First-principles data

Within r2SCAN+rVV10, BMe3 adsorbed on bare Ru(0001) (associative (non-dissociative) adsorption at 0.99 nm⁻²) is found to have a length of the shortest adsorbate-to-surface B-Ru bond of 2.53 Å, a length of the shortest adsorbate-to-surface C-Ru bond of 2.38 Å, a length of the shortest adsorbate-to-surface H-Ru bond of 1.88 Å, a largest change in d(C–H) from the free to the adsorbed molecule of 0.071 Å and a largest change in d(B–C) from the free to the adsorbed molecule of 0.050 Å.